Calculated properties

DFT-r2SCAN gives Ca2YNi9 (space group R-3m) a bulk modulus of 125 GPa.